Task: estimate the r2SCAN+U result for the (001) surface of Li3FeO3 (space group Pnma).
Answer: surface energy 0.91 J m-2

Task: estimate the r2SCAN+rVV10 result for a (13-1) slab of AgSn2Sb3 (space group Cc).
Answer: surface energy 0.55 J m-2

Task: estimate the r²SCAN result for a (100) slab of ThTa2O7 (space group C2/m).
Answer: surface energy 0.94 J m-2

Task: estimate the r²SCAN result for a (331) slab of MnPtBe2 (space group Fm-3m).
Answer: surface energy 1.98 J m-2

Task: estimate the r2SCAN+rVV10 result for a (111) slab of KTeF5 (space group Pbcm).
Answer: surface energy 0.24 J m-2

Q: What does r²SCAN give for a (11-20) slab of La7ScTi8Sb8O48 (space group P312) (remark: perhaps lowered by a distortion)?
A: The surface energy is 2.07 J m-2.

Task: estimate the r2SCAN+rVV10 result for the (0001) surface of Sb2Se2S (space group R-3m).
Answer: surface energy 0.16 J m-2

Q: What does GGA-PBEsol give for the (223) surface of Sr2PdSn6 (space group Cmce)?
A: The surface energy is 0.69 J m-2.

Q: What does r2SCAN+rVV10 give for the (001) surface of Ag2Al2TeSe3 (space group C2)?
A: The surface energy is 0.47 J m-2.

Q: What does r2SCAN+rVV10 give for the (010) surface of As2TeSe2 (space group P21/c)?
A: The surface energy is 0.18 J m-2.

Q: What does r²SCAN give for a (111) slab of Ca3NiTi8F40 (space group Cm) (remark: perhaps lowered by a distortion)?
A: The surface energy is 0.21 J m-2.

Q: What does r²SCAN give for the (011) surface of BaGa2Se4 (space group Cccm)?
A: The surface energy is 0.26 J m-2.

Q: What does r²SCAN give for a (01-15) slab of Zr2ZnAl3 (space group R-3m)?
A: The surface energy is 1.92 J m-2.

Task: estimate the r2SCAN+rVV10 result for a (10-14) slab of YTaC2 (space group R-3m).
Answer: surface energy 1.58 J m-2

Q: What does GGA-PBEsol give for a (1-11) slab of Zr7N8 (space group P-1)?
A: The surface energy is 1.68 J m-2.

Q: What does r²SCAN give for a (10-11) slab of Pr2Co14Al3 (space group R-3m)?
A: The surface energy is 1.55 J m-2.

Task: estimate the r²SCAN result for the (1-11) surface of Ni7PdSi8 (space group P-1) (no spin).
Answer: surface energy 1.68 J m-2

Q: What does r2SCAN+rVV10 give for a (10-14) slab of calcite-type InBO3?
A: The surface energy is 1.11 J m-2.

Task: estimate the r²SCAN result for a (101) slab of Y(SeH)2Br (space group P21/m).
Answer: surface energy 0.09 J m-2

Q: What does r²SCAN give for a (411) slab of VMo4Si3 (space group I4/mcm)?
A: The surface energy is 2.65 J m-2.

Task: estimate the r²SCAN result for a (331) slab of NbNi2 (space group Fd-3m).
Answer: surface energy 2.61 J m-2

Task: estimate the r²SCAN result for the (111) surface of Fe6CoAl (space group P4/mmm).
Answer: surface energy 2.49 J m-2

Task: estimate the r2SCAN+rVV10 result for a (0001) slab of NiV2Se4 (space group P-3m1).
Answer: surface energy 0.21 J m-2

Task: estimate the r²SCAN result for the (023) surface of Zr3BeO (space group Cmcm).
Answer: surface energy 1.84 J m-2

Q: What does r2SCAN+rVV10 give for the (001) surface of TlHgCl3 (space group Pnma)?
A: The surface energy is 0.21 J m-2.

Q: What does r²SCAN give for a (010) slab of Sc2MgIr3 (space group Cmmm)?
A: The surface energy is 2.03 J m-2.

Task: estimate the r²SCAN result for a (001) slab of NdMgNi4H4 (space group Pmn21).
Answer: surface energy 1.24 J m-2

Q: What does r²SCAN give for the (10-11) surface of ScAsO3 (space group R3m) (remark: may be polar)?
A: The surface energy is 1.73 J m-2.

Task: estimate the r²SCAN result for a (40-1) slab of Pd8InSb2 (space group C2/m).
Answer: surface energy 1.10 J m-2

Task: estimate the r2SCAN+rVV10 result for the (01-1) surface of SrBiVO5 (space group P-1).
Answer: surface energy 0.72 J m-2

Q: What does r2SCAN+rVV10 give for a (102) slab of Sm2BiO2 (space group I4/mmm)?
A: The surface energy is 1.02 J m-2.

Q: What does r2SCAN+rVV10 give for a (101) slab of CuBe2GaSe4 (space group I-42m)?
A: The surface energy is 0.74 J m-2.